Calculated properties

Bi3CuW3TeO16 in P1; HSE06 hybrid DFT; calculated band gap Eg 1.17 eV
orthorhombic La2Ti2O7 in Cmc21; HSE06 hybrid DFT; calculated band gap Eg 4.54 eV; vs experiment: La2Ti2O7 (P21): optical gap = 4.0 eV
Cu16Cd8Sn7MoTe24Se7Br in Cm; HSE06 hybrid DFT; calculated band gap Eg 0.44 eV
ordered SnTe0.25Se0.75 in Cmc21; G0W0 with spin-orbit coupling; calculated band gap Eg 1.04 eV